First-principles data

## the gas-phase reaction InFCl2 → InCl2 + F
CCSD(T)//PBE0-D3(BJ) results
remark: not checked against measurements
reaction enthalpy for bond cleavage at 298 K: 435.6 kJ mol⁻¹

## gas-phase reaction cyclo[C(CH(CH3)2)CH2CH2C(CH3)CHCH] → cyclo[C(C(CH2)(CH3))CH2CH2C(CH3)CHCH] + H2
RPBE//PBE0-D3(BJ) results
remark: not checked against measurements
molar enthalpy of reaction at 298 K: 79.5 kJ mol⁻¹

## C6H6/Ru(0001), 1.59 nm² cell
RPBE//rev-vdW-DF2 results
remark: not checked against measurements
integral adsorption energy per adsorbate at 0.6 nm⁻² (negative if bound): -0.65 eV
integral adsorption energy per adsorbate at 1.3 nm⁻² (negative if bound): -0.51 eV
integral adsorption energy per adsorbate at 1.9 nm⁻² (negative if bound): -0.45 eV
integral adsorption energy per adsorbate at 2.5 nm⁻² (negative if bound): -0.16 eV

## amorphous HfO2 film surface with an areal OH density of 6.7/nm², reaction O-[C3H7Cl2Si]* + Hf(NMe2)4 → O-Hf(NMe2)3* + [C3H7Cl2Si]NMe2* (Hf(NMe2)4 = tetrakis(dimethylamido)hafnium) at a full inhibitor layer of trichloro(propyl)silane (bound by Si(nPr)Cl3 + H* → SiC3H7Cl2* + HCl; 2.5 per nm²), 1.19 nm² cell, gas at 10 Pa
transition-state theory on r2SCAN+rVV10 results
remark: not checked against measurements; one patch of a glass that a learned potential made; other bonds change too; with estimated vibrations
log10(r_net / s⁻¹) per site at 150 °C, competing reactions neglected: -28.0
log10(r_net / s⁻¹) per site at 250 °C, competing reactions neglected: -23.9
log10(r_net / s⁻¹) per site at 350 °C, competing reactions neglected: -21.3

## wurtzite GaN [P63mc, #186], gallium-site magnesium neighboring a gallium-site vacancy, charge -1, spin 3/2, about C1 symmetry, nucleus: Ga with 4 N at 1.93 to 1.95 Å, 5.15 Å from the atom with the most spin
PBEsol on HSE06 geometries results
atomic spin population (Voronoi partitioning): 0.001 electrons

## B dopant on the Hf site at the 180° (010) domain wall in orthorhombic Pca2_1 Hf0.5Zr0.5O2, with the tetragonal pattern reversed and the polar layers in register, which is locally Pbca, cations ordered in planes that alternate along c, charge -1, defect at (0, 0, 0) of the non-polar parent's cell, one defect per 53 Å² of wall
HSE06 on r2SCAN+rVV10 geometries results
remark: not checked against measurements; uncorrected for its images' field, which can attract the wall
defect binding energy at the domain wall, where positive values favour binding: 0.360 eV
abs(ΔE) between the two domains: 0.001 eV

## Pca2₁ ZrO2 with 6.25% Gd on cation sites, compensated by vacancies on 1.56% of O sites, (111) film at +2% biaxial strain, one quasi-random Zr30Gd2O63 cell, single domain, axis 1 the long one and 3 along the polarization as counted from fluorite
DFT (r2SCAN) results
remark: not checked against measurements; functionals disagree widely
piezoelectric modulus d33,f of a laterally clamped film along the surface normal: 2.60 pm/V

## H-covered Si(001)-2×1, reaction SiH4(g) + H* → SiH3* + H2(g) (exchange with a surface group; the molecule's Si atom gives one of its own H atoms to the leaving group, and takes the surface's) at a surface Si atom, 2.36 nm² cell
transition-state theory on RPBE//r2SCAN+rVV10 results
remark: not checked against measurements
log10 of the rate in s⁻¹ per unoccupied site for gas-phase reactant at 1 Torr crossing the barrier at 400 °C: -12.4
log10 of the rate in s⁻¹ per unoccupied site for gas-phase reactant at 1 Torr crossing the barrier at 600 °C: -8.2
log10 of the rate in s⁻¹ per unoccupied site for gas-phase reactant at 1 Torr crossing the barrier at 800 °C: -5.6
log10 of the rate in s⁻¹ per unoccupied site for gas-phase reactant at 1 Torr crossing the barrier at 1000 °C: -3.7

## SiH3SiHSiH3 adsorbed on Mo/Si-terminated tetragonal MoSi2(110)
optB88-vdW//rev-vdW-DF2 results
remark: the same calculation in rev-vdW-DF2 missed its lab check; an adsorbate has partly split; some starts fell apart, so it may be short-lived
formation energy with SiH4(g) and H2(g) as reference states: -2.55 eV

## bare TiSi2(001) in the C54 phase, tetrakis(dimethylamido)hafnium adsorbed on a full inhibitor layer of butanethiol (bound by BuSH → C4H9S* + H*; 5.1 per nm²), less one molecule per cell,, 1.57 nm² cell
rev-vdW-DF2//r2SCAN+rVV10 results
remark: not checked against measurements; includes a rearrangement of the surface; the slab has a lower form
molecular ΔE_ads (negative for binding): -0.57 eV

## H interstitial near the amorphous Hf0.5Zr0.5O2/amorphous SiO2 interface, 1.3 Å into the amorphous SiO2 from interface 1, bonded to 1 O at charge +1, bonded to 1 Si at charge -1, Fermi level at the VBM of amorphous Hf0.5Zr0.5O2, against H2 molecules
DFT (r2SCAN) results
remark: one site in one model; the H stays a proton, with its electrons on the stack's own atoms; not checked against measurements
formation energy of the defect with charge q = 0: 1.91 eV

## NiSi2 [Fm-3m, #225], interstitial fluorine
PBEsol + defect scattering theory results
remark: not checked against measurements; the real crystal may never be dilute in its defects; may not be converged with the cell's size
dilute-limit defect resistivity per at.%: 1.00 μΩ cm per at.%

## 4H-SiC [P63mc, #186], carbon-site fluorine neighboring silicon-site phosphorus, 4H polytype, charge +1, spin 1/2, on the hexagonal site of Si and the quasi-cubic site of C, about C1 symmetry, nucleus: C with 4 Si at 1.88 to 1.89 Å, 1.88 Å from the atom with the most spin
hybrid DFT (HSE06) results
isotropic HFCC for ¹³C: 8.75 MHz
dipolar part of the ¹³C hyperfine interaction, (A∥ − A_iso)/2: 3.29 MHz
atomic spin population (Voronoi partitioning): 0.037 electrons
Ns↑ − Ns↓ in the atom's PAW sphere: 0.001 electrons
p-orbital spin population in the atom's PAW sphere: 0.010 electrons

## monoclinic (P21/c) Hf0.5Zr0.5O2 with Y on 12.5% of the cation sites and Nb on 12.5% of the cation sites, stress-free, one quasi-random Hf12Zr12Y4Nb4O64 cell
r2SCAN+rVV10 results
ECN(Nb): 6.4
average bond length lav of Nb: 2.041 Å
ECN(O): 3.3
average bond length lav of O: 2.131 Å

## HfZrO4 [Pc], Mg on Hf's site, net spin 1 μB at charge +1 and 0 μB at charge 0, in a metastable form at charge 0
hybrid DFT (HSE06) results
remark: the same atoms are lower as another defect; such barriers missed their lab check, and real ones can be far lower
classical barrier to electron trapping by the defect in charge state +1, from configuration-coordinate curves: 1.94 eV

## CoCl2(10-14), reaction Co* + Cl* + HI(g) → CoI* + HCl(g) at a top Co atom (originally bonded to 5 Cl), 1.49 nm² cell
r2SCAN+rVV10 results
remark: not checked against measurements
reaction energy ΔE for taking up the ligand: -0.15 eV

## loss of a C atom from CH2CH(C)O* to the Mo(321) surface, leaving CH2CHO* + C*
optB88-vdW//rev-vdW-DF2 results
remark: the same calculation in rev-vdW-DF2 missed its lab check
ETS − EIS, with the adsorbed reactant as initial state: 0.58 eV

## a-InGaZnO4 (cooling rate 270 K/ps), O atom (neighbours Ga at 1.98 Å (which has 5 O), In at 2.07 Å (4 O), In at 2.08 Å (5 O); 3.18 Å from the defect) at an O vacancy (charge +2; the missing O was bonded to 2 In, 1 Ga and 1 Zn; nearest metals In at 2.3 Å, Zn at 2.5 Å, In at 3.0 Å, Ga at 3.3 Å and Ga at 3.4 Å)
DFT (r2SCAN) results
remark: such values missed their lab check; a learned potential made the glass; includes a lasting rearrangement of the glass
C_Q(¹⁷O): 5.45 MHz
electric field gradient asymmetry parameter: 0.36

## surface step SiFI(ads) → SiI(ads) + F(ads) on CsCl-structured RuSi(110) with mixed Ru/Si termination
harmonic transition-state theory on optB88-vdW//rev-vdW-DF2 results
remark: the same calculation in rev-vdW-DF2 missed its lab check on barriers
log10(kf/s⁻¹) at 200 °C: 5.5
log10(kf/s⁻¹) at 300 °C: 6.7
log10(kf/s⁻¹) at 400 °C: 7.6
300 °C reverse rate constant per site at unit coverages, log10(k/s⁻¹): 11.5

## amorphous indium gallium zinc oxide with an atomic ratio of In:Ga:Zn = 10:1:1, O atom (neighbours In at 2.08 Å (which has 6 O), In at 2.18 Å (6 O), In at 2.26 Å (6 O), In at 2.63 Å (5 O); 2.6 Å from the defect) at an O vacancy (charge 0; the missing O was bonded to 2 In and 1 Zn; nearest metals In at 1.7 Å, In at 1.9 Å, Zn at 2.1 Å, In at 3.4 Å and In at 3.5 Å)
LAK ΔSCF on r2SCAN geometries results
remark: not checked against measurements; a learned potential made the glass; it may ionize in a larger cell
ΔEB(O 1s) with respect to the pristine-film O average: -0.40 eV

## rupture of the Si–N bond of SiF3-N(SiH3)2 (a molecular model of silicon nitride) by a water molecule aided by the H2PO4⁻ anion under aqueous conditions, 3 further explicit waters, etchant at 1 mol/L, associative path
B3LYP-D4/C-PCM results
remark: this method missed its lab check; another path, with a much lower barrier, may be taken instead; ωB97M-V's Si-N barriers are far below those from measured etch rates
rise in G at 25 °C evaluated between the same two points as the ωB97M-V barrier: 52.1 kJ mol⁻¹

## the transition state of the gas-phase reaction CoCp(CO)2 + C6H5OH → Co(OC6H5)(CO)2 + CpH, singlet path; second reactant: a molecular model of a phenolic hydroxyl; surface modeled: an oxidised carbon mask, or a resist
ωB97X-D3(BJ) results
imaginary frequency magnitude: 963 cm-1
sum of Hirshfeld charges on the atoms of the first reactant: 0.07 e

## CHC(ads) → CH(ads) + C(ads) on Si-terminated Mo3Si(110)
rev-vdW-DF2 results
remark: not checked against measurements
reaction energy for separately adsorbed reactants and products: 0.88 eV

## AlN(10-10), with one OH on each top Al and one H on each top N, after adsorbing 8.6 HCl per nm², reaction HCl(g) → HCl(surface, split or whole), 0.93 nm² cell
rev-vdW-DF2//r2SCAN+rVV10 results
remark: not checked against measurements; a rebuilt layer, which a real surface needn't reach; the starting surface has a lower form
avg. reaction energy, zero to current coverage: -1.05 eV
incremental reaction energy, averaged from 6.5 per nm² up to this coverage: -0.58 eV

## ZrSi [Cmcm, #63], zirconium on the silicon site
RPBE + defect scattering theory results
remark: not checked against measurements
orientationally averaged specific residual resistivity (dilute limit): 77.7 μΩ cm per at.%

## amorphous indium gallium zinc oxide with an atomic ratio of In:Ga:Zn = 2:1:1, O atom (bonded to 3 In; 3.95 Å from the defect) at an O vacancy (charge 0; the missing O was bonded to 3 In and 1 Zn; nearest metals In at 1.8 Å, In at 2.0 Å, Zn at 2.1 Å, In at 2.6 Å and Ga at 3.3 Å)
DFT (r2SCAN) results
remark: not checked against measurements; a learned potential made the glass; with the core hole its sign may differ
O 1s binding energy shift in the initial-state approximation, relative to the O mean in the pristine film: -0.42 eV
initial-state contribution to the O 1s binding energy shift, referenced to the same atom with no defect present: 0.00 eV

## OH-terminated a-WO3 (4.1 OH/nm²) as a model for tungsten native oxide, reaction O-H* + MoCl5 → O-MoCl4* + HCl at a full inhibitor layer of butylphosphonic acid (bound by BuPO3H2 + OH* → PC4H10O3* + H2O; 1.4 per nm²), less one molecule per cell,, 1.46 nm² cell, gas at 10 Pa
transition-state theory on optB88-vdW//r2SCAN+rVV10 results
remark: not checked against measurements; one patch of a glass that a learned potential made; with estimated vibrations
log10(k/s⁻¹) from the adsorbed state at 400 °C: 9.2

## an antiparallel bilayer of SnS2 on GaS in AbbA CbA stacking, sites lettered from the bottom, anions in capitals, strained to a common lattice
r2SCAN+rVV10 results
remark: not checked against measurements
highest valence-band energy minus the top-side vacuum energy, at 0.24 of the way from the Γ point to the K point: -6.356 eV
layer-resolved VBM weight (layer 1, numbered bottom to top): 92 %
layer-resolved VBM weight (layer 2, numbered bottom to top): 8 %
EC(M) − E_vac,top: -5.101 eV
layer 1 contribution to the CBM (layers counted from the bottom): 2 %
layer 2 contribution to the CBM (layers counted from the bottom): 98 %

## Sr–Os pair (neutral atoms, isolated), lowest electronic state found, relative to the separate atoms
scalar-relativistic ωB97M-V results
remark: not checked against measurements
interatomic potential at 0.8 Å: 609.0 eV
interatomic potential at 0.9 Å: 370.7 eV
interatomic potential at 1 Å: 227.4 eV

## gas-phase dissociative ionization e⁻ + BCpCl2 → BCl2⁺ + Cp + 2 e⁻
PBE0-D3(BJ)//ωB97X-D3(BJ) results
remark: not checked against measurements
thermochemical threshold at 0 K: 10.96 eV

## gaseous GeF3, name: trifluorogermyl radical
r2SCAN-D4//ωB97X-D3(BJ) results
remark: not checked against measurements
first vertical ionization energy: 11.45 eV
AIE: 10.20 eV
vertical electron affinity: 2.80 eV
adiabatic electron affinity (AEA): 3.61 eV
anion vertical electron detachment energy (VEDE): 4.19 eV

## the reactant complex of the gas-phase reaction MoOF4 + Si(OOH)(OSiH3)3 → MoO(OOSi(OSiH3)3)F3 + HF, singlet; second reactant: a molecular model of a hydroperoxide; surface modeled: silica
ωB97X-D3(BJ) results
H–F distance (bond formed in the reaction): 1.99 Å
H–F Mayer BO (bond made in the reaction): 0.03